Relaxed structures from a DFT study of the gas-phase protolysis Nb(CH3O)F4 + CH3OH → Nb(CH3O)2F3 + HF

They can include metastable forms and fragments. Learned potentials proposed many of the starting structures.

The reactants' complex (2 C, 4 F, 7 H, 1 Nb and 2 O atoms, singlet), relaxed in ωB97X-D3(BJ):
16
pbc="F F F"
Nb 0.337 0.269 -0.172
C -0.678 1.805 -2.797
H -1.691 1.404 -2.955
H -0.723 2.9 -2.696
H -0.037 1.538 -3.65
O -0.136 1.255 -1.62
F -0.666 1.074 1.205
F 1.517 -0.999 -0.946
F -1.045 -1.026 -0.332
F 1.84 1.253 0.383
C -0.073 -1.563 2.524
H -0.831 -2.183 2.023
H 0.438 -2.13 3.315
H -0.548 -0.672 2.949
O 0.899 -1.092 1.571
H 1.396 -1.832 1.197
